Calculated properties

The etch step (*O)2SiF2 + ClF3(g) → (*O)SiF3 + *OClF2 (ClF3 breaking the Si-O back bond; once the site has reacted with 1 HF) on amorphous SiO₂ with a surface F coverage of 4.1 nm⁻² (central Si with r(Si–F) = 1.56, 1.57 Å and r(Si–O) = 1.60, 1.60 Å before reaction, scissile bond 1.60 Å, A_cell = 1.45 nm²) was studied in HSE06-D3(BJ)//r2SCAN+rVV10 with a CCSD(T) cluster correction (remark: r2SCAN+rVV10 missed its lab check on barriers; a lower path may exist; one patch of a glass that a learned potential made; one site of one small amorphous model; the surface is metastable, as it has a lower form), where its activation barrier (from the adsorbed state) equals 0.83 eV, its transition-state energy (relative to the separated reactants) equals 0.53 eV, its reverse barrier equals 0.87 eV and its overall barrier (largest rise from any state to a later one) equals 0.83 eV.